DFT results

PBEsol run on MgCdZnO3 [Cm], at 12 GPa finished: lattice constant a = 10.84 Å, lattice constant b = 3.234 Å, lattice constant c = 4.564 Å, density = 5.715 g/cm³, mean distance to the nearest neighbour = 1.950 Å, shortest distance from Mg to its first shell of neighbours = 1.908 Å
PET-OMat-S (machine-learned potential) run on TaWCo6 [P-6m2] finished: lowest optical phonon at the zone centre (negative if imaginary) = 98.86 cm⁻¹
r2SCAN run on InS, 2D sheet finished: electron affinity = 4.3 eV
B3LYP run on Mg2Zn2SeTe3 [Pm], ε_biax = +3% in the (001) plane, all other strains zero finished: computed smallest direct gap = 1.973 eV